DFT results

Calculations on F-bearing a-SiO2 in a rearranged geometry after 1:2 exchange of O for F at 4.1 O sites/nm² (simulation cell with a 1.45 nm² cross-section parallel to the surface) with r²SCAN+rVV10 (remark: a rebuilt layer, which a real surface needn't reach; from a provisional projection; one patch of a glass that a learned potential made) yield a mean F-Si ICOHP for added F bonded to 1 Si of -9.15 eV and a mean ICOBI per F–Si bond, added F with 1 Si neighbours of 0.68.